Simulation summary

r²SCAN gives an O atom (neighbours Ga at 1.87 Å (which has 4 O), Zn at 2.00 Å (4 O), Zn at 2.13 Å (4 O), In at 2.22 Å (6 O); 2.42 Å from the defect) at interstitial H (charge -1; as H on metal; nearest metals Zn at 1.7 Å, Zn at 1.9 Å, In at 2.2 Å, Ga at 2.7 Å and Ga at 3.1 Å) in non-crystalline InGaZnO4 formed by cooling at 3 kelvin per picosecond (remark: such values missed their lab check; a learned potential made the glass; usually not the lowest form at this charge; includes a lasting rearrangement of the glass) a ¹⁷O quadrupolar coupling constant C_Q of -3.37 MHz and a quadrupolar asymmetry of 0.79.